Within HSE06, chalcopyrite MgSiP2 (I-42d) (-1.5% uniaxial strain along [110]) is found to have a mean transverse strain of 0.549 %.